{"compound": "removal of OH from gaseous SeO(OH) to leave SeO", "method": "PBE0-D3(BJ)//ωB97X-D3(BJ)", "remark": "not checked against measurements", "BDE(0 K) [eV]": 2.55}
{"compound": "gas-phase dissociation IrCp(CO)(NCMe) → IrCp(CO) + MeCN", "system": "NCMe: acetonitrile", "method": "PBE0-D3(BJ)//ωB97X-D3(BJ)", "remark": "not checked against measurements; a ground state's spin is unsure", "BDE(0 K) [eV]": 1.73}